Task: estimate the r²SCAN with HSE06 band edges + a polaron self-interaction correction result for zinc-site barium in ZnMgO2 in Pmc21, No. 26 (chemically ordered alloy).
Answer: no-phonon line energy for electron trapping by the defect in charge state +1 3.23 eV, lattice relaxation energy for electron capture by the +1 charge state 0.81 eV, average phonon energy for electron capture in charge state +1 52 meV, lower-bound estimate of the Huang–Rhys parameter S for electron trapping in charge state +1 15.5, classical barrier for nonradiative electron capture in the +1 charge state 1.83 eV and PL FWHM (300 K, electron capture, initial charge +1) 0.55 eV

Q: What does DD-RSH-CAM give for interstitial C in ferroelectric LiTaO3 in R3c (remark: a lower state may be missing; a charge may not be stable; this method missed its lab check on levels)?
A: The ZPL energy for hole capture by the -1 charge state is 5.13 eV, the reorganization energy for hole capture by the q = -1 defect is 1.26 eV, the avg. phonon energy (h⁺ capture at q = -1) is 98 meV, the lower bound on the HR factor for hole capture at charge -1 is 12.8, the classical nonradiative hole-trapping barrier (defect charge -1 before capture) is 2.97 eV and the vertical emission energy for radiative hole capture by the -1 state is 3.87 eV.

Task: estimate the r²SCAN with HSE06 band edges result for Ir on W's site in WO3 in P21/c.
Answer: ZPL energy for hole capture by the -1 charge state 1.72 eV, reorganization energy for hole capture by the q = -1 defect 0.51 eV, avg. phonon energy (h⁺ capture at q = -1) 89 meV, lower bound on the HR factor for hole capture at charge -1 5.7, classical nonradiative hole-trapping barrier (defect charge -1 before capture) 0.71 eV and emission linewidth at 300 K for hole capture by the -1 charge state 0.52 eV

Q: What does r²SCAN with HSE06 band edges give for a tungsten interstitial in AlInP2 in P-4m2, No. 115 (remark: a lower state may be missing)?
A: The ZPL energy for hole capture by the 0 charge state is 1.24 eV, the reorganization energy for hole capture by the q = 0 defect is 0.17 eV, the avg. phonon energy (h⁺ capture at q = 0) is 29 meV, the lower bound on the HR factor for hole capture at charge 0 is 6.0, the classical nonradiative hole-trapping barrier (defect charge 0 before capture) is 1.65 eV and the emission linewidth at 300 K for hole capture by the 0 charge state is 0.23 eV.